We ran hybrid DFT (HSE06) on Be incorporated on the Pt sublattice in orthorhombic PtSi (1 in 16) and found that its mean density of states in a window of roughly ±0.4 eV centred on E_F is 0.191 states/eV per atom.

When Mg8PdAu2 (Immm) is calculated with r2SCAN+SOC, the calculated band gap is 0.00 eV.

We ran DFT (r2SCAN) on the (110) surface of OsAl2 (I4/mmm) (8.9 Å film) and found that its average distance from each atom to its closest neighbor is 2.563 Å, its slab thickness between the outermost nuclei is 6.779 Å and its minimum nearest-neighbour distance is 2.523 Å.

We ran PBEsol+SOC on a neutral Co-site vacancy (next to 8 Co and 4 Pd) in Co5Pd3 (I4/mmm, tetragonal) (32-atom cell) and found that its mean density of states in a window of roughly ±0.4 eV centred on E_F is 1.175 states/eV per atom, its total magnetic moment per cell is 37.94 μ_B, its largest atomic spin magnetic moment is 1.870 μ_B and its largest orbital moment magnitude on any atom is 0.106 μ_B.

We ran WC on a (100) slab of Ta4Cr (about 7 Å thick ({210} on the underlying cubic axes)) and found that its work function φ is 4.04 eV.

We ran rMS-RPBEl on Ge incorporated on the Tl sublattice in AgCuTl2Cl6 (I4/mmm, tetragonal) (1 in 8) and found that its mean density of states in a window of roughly ±0.4 eV centred on E_F is 0.246 states/eV per atom.

We ran DFT (r2SCAN) on Bi substituting for Nb in NbPd2 (Immm) (1 in 9) and found that its ΔE_sub is 1.62 eV.

We ran DD-r2SCANH on a neutral In-on-Tl antisite in K2TlInO4 (P2/m, monoclinic) (32-atom cell) and found that its calculated max. energy gap near E_F is 3.665 eV and its calculated highest occupied to lowest unoccupied eigenvalue gap is 3.665 eV.

When AgBS2(0 0 1) surface (C2/c, monoclinic) (4.6 Å film) is calculated with HSEsol, the ionization potential is 6.84 eV.

When Cl incorporated on the P sublattice in filled skutterudite YRu4P12 (1 in 24) is calculated with BEEF-vdW (remark: doubtful: it includes the strain energy of another functional's geometry), the ΔE_sub is 0.63 eV.

When Se incorporated on the Te sublattice (site 2 of 8) in ordered Mg0.125Cd0.875Te (R3m, rhombohedral) (1 in 24) is calculated with DFT (LDA) (remark: doubtful: it includes the strain energy of another functional's geometry), the ΔE_sub is -0.42 eV.

When a neutral Al-site vacancy (12-fold site) in YAg4Al8 (C2/m, monoclinic) (26-atom cell) is calculated with DFT (r2SCAN), the average outward breathing displacement of the defect's nearest neighbours is -0.073 Å and the max. displacement of host atoms is 0.353 Å.

When Ge incorporated on the Al sublattice in AlSnO3 (P-31m, trigonal) (1 in 6) is calculated with DFT (r2SCAN), the lattice parameter a is 4.979 Å, the length of lattice vector c is 6.688 Å, the doped-site bond distance d_avg, averaged over the 6 nearest neighbours is 1.892 Å and the atomic volume change ΔΩ/Ω_0 is 4.001 %.

We ran HSE12 on ScNbGe(0 0 1) surface (I4/mmm, tetragonal) (7.4 Å film) and found that its mean density of states in a window of roughly ±0.2 eV centred on E_F is 0.289 states/eV per atom.

We ran DFT (r2SCAN) on Pb2CGe(11-20) surface (R3m, rhombohedral) (8.1 Å film) and found that its electron affinity (EA) is 3.82 eV.

We ran DFT (PBEsol) on ScRhAs (P31m) and found that its lattice parameter a is 6.549 Å and its length of lattice vector c is 3.869 Å.

When Ga2Al2Sb3P (Pm, monoclinic) is calculated with DFT (PBEsol), the crystallographic density D_x is 4.612 g/cc, the average distance from each atom to its closest neighbor is 2.511 Å, the lattice parameter a is 7.309 Å, the lattice parameter b is 4.222 Å, the length of lattice vector c is 13.98 Å and the conventional unit cell angle β is 100.1 degrees.

We ran MACE-MPA-0 (machine-learned potential) on Pd7Ni5 (C2/m, monoclinic) and found that its atomic volume is 13.7 Å^3/atom.

We ran PET-OMAD-S (machine-learned potential) on NaSr3PbB3N6 (R-3m, rhombohedral) and found that its Debye temperature derived from elastic moduli is 407.4 K.

We ran DFT (LDA) on a neutral Al-on-As antisite (site 1 of 2) in In2Al2NAs3 (Amm2, orthorhombic) (32-atom cell) and found that its mean density of states in a window of roughly ±0.4 eV centred on E_F is 0.189 states/eV per atom.

When Cu substituting for Pt (10-fold site) in Pt8Al2Si (P-1) (1 in 24) is calculated with DFT (r2SCAN), the mean density of states in a window of roughly ±0.4 eV centred on E_F is 0.383 states/eV per atom.

When Y2Ge5(1 0 0) surface (Pmmn, orthorhombic) (9.7 Å film) is calculated with vdW-DF-cx, the calculated band gap is 0.00 eV.

We ran HSE12 on ordered GaP0.5As0.5(0 1 0) surface (P2_1/m, monoclinic) (9.8 Å film) and found that its ionization potential is 5.49 eV.

When the (10-10) surface of Ga3As2Sb (P31m) (6.2 Å film) is calculated with DFT (LDA), the calculated min. direct gap is 1.060 eV.